Simulation summary

With DFT-LDA, we obtain for monoclinic AgCuZn₄ (space group C2/m) a density of states within about 0.2 eV of the Fermi level of 0.215 states/eV per atom.

With HSE06 hybrid DFT, we obtain for Ag5Sn (space group P-62m) (+2% biaxial strain in the (0001) plane) a lowest optical phonon at the zone centre (negative if imaginary) of 66.40 cm⁻¹.

With r2SCAN+SOC, we obtain for orthorhombic Cd₅AuAg₂ (space group Immm) a computed band gap of 0.00 eV.

Calculations on monoclinic Ca₂ZrSnN₄ (space group P2/m) (at 6 gigapascals) with GLLB-SC yield a computed band gap of 2.82 eV.